| Formula | Space group | System | Theory | Remark | Result | experiment |
|---|---|---|---|---|---|---|
| Ti7C3N4 | R-3m | - | rVV10 | - | density of states within about 0.4 eV of the Fermi level 0.339 states/eV per atom | - |
| MgZnF2 | R-3m | - | r²SCAN+SOC | - | density of states within about 0.4 eV of the Fermi level 0.129 states/eV per atom | - |
| Y2In5Sn | Pbam | - | DFT-r2SCAN | - | density of states within about 0.4 eV of the Fermi level 0.404 states/eV per atom | - |
| V6IrNi | Pm-3 | iron on the iridium site, 1 of 4 replaced | r²SCAN+rVV10 | - | density of states within about 0.4 eV of the Fermi level 0.931 states/eV per atom | - |
| Cu3Sn | P63/mmc | germanium on the copper site, 1 of 18 replaced | DFT-r2SCAN | - | density of states within about 0.4 eV of the Fermi level 0.250 states/eV per atom | - |
| Ti2Co3Si | P63/mmc | Hf substituting for Ti, 1 in 12 | HISS | - | density of states within about 0.4 eV of the Fermi level 0.510 states/eV per atom | - |
| BaCo2Ga9 | P6/mmm | neutral vacant gallium site (10-fold site), 24-atom supercell | DFT-PBEsol | - | density of states within about 0.4 eV of the Fermi level 0.358 states/eV per atom | - |
| Ba4AgZn3 | Pmm2 | neutral vacant barium site (next to 7 Zn), 32-atom supercell | r²SCAN+SOC | - | density of states within about 0.4 eV of the Fermi level 0.910 states/eV per atom | - |
| MnAl | P4/mmm | - | SOGGA | - | density of states within about 0.4 eV of the Fermi level 0.593 states/eV per atom; spin polarisation near the Fermi level -40.94 %; largest spin moment on one atom 2.266 μB | MnAl (τ, P4/mmm): ordered moment = 1.94 μB (for Mn) |
| AgCu2GaTe4 | Amm2 | - | r²SCAN+SOC | - | density of states within about 0.4 eV of the Fermi level 0.470 states/eV per atom | - |
| MgAgZn2Se4 | I-42m | - | DFT-r2SCAN | - | density of states within about 0.4 eV of the Fermi level 0.506 states/eV per atom | - |
| La5In3 | I4/mcm | - | DFT-PBEsol | - | density of states within about 0.4 eV of the Fermi level 1.189 states/eV per atom; shear modulus (Hill average) 15.78 GPa; Young's modulus (Hill average) 42.37 GPa; elastic constant C11 77.68 GPa; elastic constant C12 34.87 GPa; elastic constant C13 31.27 GPa | - |
| Ti6Al2N | P-3m1 | - | DFT-HSE06 | - | density of states within about 0.4 eV of the Fermi level 0.623 states/eV per atom | - |
| Yb2Ni12P7 | P-6 | selenium on the phosphorus site (3-fold site), 1 of 14 replaced | DFT-PBEsol | doubtful: the average over energy may be far from the value at the Fermi level itself, and can even change the other way | density of states within about 0.4 eV of the Fermi level 1.187 states/eV per atom | - |
| Ca5Ga2Al | Fmmm | zinc on the gallium site, 1 of 8 replaced | HSE12s | - | density of states within about 0.4 eV of the Fermi level 0.623 states/eV per atom | - |
| MnFe2Ni2 | R-3m | ruthenium on the iron site, 1 of 14 replaced | DFT-HSE06 | - | density of states within about 0.4 eV of the Fermi level 0.283 states/eV per atom; spin polarisation near the Fermi level -11.08 %; largest spin moment on one atom 4.009 μB | - |
| HfZrSn | Pnma | neutral Sn vacancy, 24-atom cell | DFT-r2SCAN | - | density of states within about 0.4 eV of the Fermi level 0.871 states/eV per atom | - |
| NiAl2O4 | I41/amd | Rh substituting for Ni, 1 in 4 | DFT-PBEsol | doubtful | density of states within about 0.4 eV of the Fermi level 0.465 states/eV per atom; spin polarisation near the Fermi level -70.29 %; net spin moment of the cell 8.923 μB; largest spin moment on one atom 1.836 μB | - |
| FeCoPt5Ni3 | Cm | - | OFR2 | - | density of states within about 0.4 eV of the Fermi level 1.038 states/eV per atom; spin polarisation near the Fermi level -40.09 %; largest spin moment on one atom 3.119 μB | - |
| HfZr7N8 | P-6m2 | oxygen on the nitrogen site (site 1 of 4), with 12.5% oxygen | LDA (VWN) | - | density of states within about 0.4 eV of the Fermi level 0.303 states/eV per atom | - |
| Pd5HgAs | P4/mmm | Ni substituting for Pd (12-fold site), 1 in 20 | DFT-PBEsol | doubtful: the average over energy may be far from the value at the Fermi level itself, and can even change the other way | density of states within about 0.4 eV of the Fermi level 0.559 states/eV per atom | - |
| fluorite-type CoSi2 | Fm-3m | rhodium on the silicon site, 1 of 16 replaced | vdW-DF3-opt2 | - | density of states within about 0.4 eV of the Fermi level 0.368 states/eV per atom | - |
| La5SiTe4 | I4/m | barium on the lanthanum site (next to 2 Si and 4 Te), 1 of 20 replaced | DFT-r2SCAN | - | density of states within about 0.4 eV of the Fermi level 0.525 states/eV per atom | - |
| SrNi4In2 | I4/mcm | tin on the indium site, 1 of 8 replaced | rev-vdW-DF2 | - | density of states within about 0.4 eV of the Fermi level 0.921 states/eV per atom | - |